DFT results

We ran SevenNet-l3i5 (machine-learned potential) on IrCo5 (#38) ((100) in-plane biaxial strain of +1%) and found that its atomic volume is 11.8 Å^3/atom.

We ran PET-MAD-S 1.6 (machine-learned potential) on AuIn5S8 (#216) and found that its atomic volume is 22.8 Å^3/atom.

We ran LDA on GeSi11 (#115) ((001)-plane biaxial strain: +3.6%, cell clamped out of plane) (remark: doubtful: the gap is so narrow that the bands may be inverted) and found that its hole effective mass (harmonic mean over directions) is 0.194 m_e.

We ran LDA on ScGa2PO7 (Cm) (+1.5% uniaxial strain along [010], other dimensions held) and found that its strain energy is 1.041 meV atom⁻¹ and its axial stress under uniaxial loading (tensile positive) is 2.460 GPa.

When Ba2ZrTiO6 (#123) (at a pressure of 2 GPa) is calculated with PBEsol, the ΔV/V0 is -1.140 %.

We ran PET-OMat-S (machine-learned potential) on MnSn2 (#140) ((100) in-plane biaxial strain of -2.25%) and found that its strain energy is 12.98 meV atom⁻¹ and its average in-plane normal stress (+ tensile, − compressive) is -4.867 GPa.

When HgGeSbBi (#160) is calculated with PET-OMAD-S (machine-learned potential), the c11 is 37.75 GPa, the c12 is 42.34 GPa, the c13 is 39.55 GPa, the c33 is 57.20 GPa and the c44 is 11.35 GPa.

When Cu5Co3 (P-6m2) (at 8 GPa) is calculated with PBE, the a is 3.976 Å, the cell parameter along the c axis is 6.989 Å, the density is 8.582 g/cm³, the average nearest-neighbor distance ⟨dNN⟩ is 2.286 Å, the min. Co–1NN distance is 2.241 Å and the d_max from Co to its first coordination shell is 2.586 Å.